Computed values

Compound & Symmetry & Method & Result \\
\hline
C16H26N2S2 & P-1 & HSE06 & theoretical min. direct gap 4.19 eV; theoretical band gap in the presence of spin-orbit coupling 4.06 eV \\
AgInGeS3 & No. 63 & r²SCAN & VB1–VB2 splitting 0.15 eV \\
TbAsS & Pnma & r²SCAN & S quadrupolar coupling constant CQ (absolute value) 4.33 MHz; highest NQR transition frequency for S 2.18 MHz \\
C6H6AgNO4 & No. 14 & r2SCAN+rVV10 & average Bader volume of Ag 18.6 Å3; average Bader volume of C 8.8 Å3; average Bader volume of O 15.6 Å3; average Bader volume of N 9.0 Å3; average Bader volume of H 4.3 Å3 \\
RbK2PuF6 & No. 14 & r2SCAN+U & volume 20.5 Å³ per atom \\
Ba3ScIn4 & No. 123 & r²SCAN & EFG Vzz (Sc) 2.30 ×10²¹ V/m²; EFG asymmetry parameter η at the Sc site 0.00; Sc quadrupolar coupling constant CQ (absolute value) 12.2 MHz; highest NQR transition frequency for Sc 2.62 MHz \\
KLi2Tl3I6 & No. 12 & r2SCAN+rVV10 & nearest-neighbour bond length d(Li–I) 2.92 Å; nearest-neighbour bond length d(Tl–I) 3.32 Å; nearest-neighbour bond length d(K–I) 3.37 Å \\
Li2CeCoO4 & I-42m & r2SCAN+U & nearest-neighbour bond length d(Li–O) 1.95 Å; nearest-neighbour bond length d(Co–O) 1.97 Å; nearest-neighbour bond length d(Ce–O) 2.20 Å \\